DFT results

compound, symmetry, system, method, result, lab value
BaZnCd₃ intermetallic, I4mm, constrained to the BaZnIn₃ lattice, DFT (r2SCAN), lowest ω_opt(Γ) (< 0 if imaginary) 49.70 cm⁻¹, -
CaRh₂GaSi (calcium rhodium gallium silicide), I4mm, under 10 GPa, PET-OMat-S (machine-learned potential), lowest ω_opt(Γ) (< 0 if imaginary) 159.5 cm⁻¹, -
LiRhF4, Cmmm, -1.2% uniaxial strain along [010], DFT (PBEsol), lowest ω_opt(Γ) (< 0 if imaginary) 61.32 cm⁻¹, -
Mg₂SrBr₆ (magnesium strontium bromide), P-62m, -, DFT (r2SCAN), lowest ω_opt(Γ) (< 0 if imaginary) -175.8 cm⁻¹; ⟨ε∞⟩ 3.700; orientationally averaged refractive index in the long-wavelength limit 1.924; birefringence Δn (ne − no) 0.023, -
ZrCo₃B (zirconium cobalt boride), Pm-3m, -, MACE-MPA-0 (machine-learned potential), lowest ω_opt(Γ) (< 0 if imaginary) 116.4 cm⁻¹, -
CaAl₂O₄ (monocalcium aluminate), P2₁/m, -2.4% axial strain in the [100] direction, DFT (PBEsol), lowest ω_opt(Γ) (< 0 if imaginary) 159.8 cm⁻¹; ⟨ε∞⟩ 3.304; orientationally averaged refractive index in the long-wavelength limit 1.818, unstrained CaAl2O4 (P21/c): refractive index = 1.643 (at 589 nm)
zinc-blende GaAs, F-43m, +2.25% shear strain between [110] and [001], GFN1-xTB (tight binding), lowest ω_opt(Γ) (< 0 if imaginary) 208.5 cm⁻¹, -
LiAuH₂ (lithium gold hydride), R-3m, "-3% [11-20] uniaxial strain, lateral dimensions fixed", DFT (PBEsol), lowest ω_opt(Γ) (< 0 if imaginary) 240.7 cm⁻¹, -
PbTiTeO₆, P312, -, DFT (PBEsol), lowest ω_opt(Γ) (< 0 if imaginary) 59.19 cm⁻¹; ⟨ε∞⟩ 5.251; orientationally averaged refractive index in the long-wavelength limit 2.291, -
Ca₂InSbO₆, C2/m, -0.8% (100) biaxial strain, DFT (r2SCAN), lowest ω_opt(Γ) (< 0 if imaginary) 62.50 cm⁻¹; ⟨ε∞⟩ 3.850; orientationally averaged refractive index in the long-wavelength limit 1.962, -
Pb₂TiHfO₆ (lead titanium hafnium oxide), P4mm, -, DFT (PBEsol), lowest ω_opt(Γ) (< 0 if imaginary) -50.54 cm⁻¹; ⟨ε∞⟩ 6.693; orientationally averaged refractive index in the long-wavelength limit 2.587; birefringence Δn (ne − no) -0.084, -
Sc₂S (scandium sulfide), P4/nmm, "(100) biaxial strain, ε∥ = +1.5%, ε⊥ = 0", hybrid DFT (HSE06), lowest ω_opt(Γ) (< 0 if imaginary) 114.5 cm⁻¹, -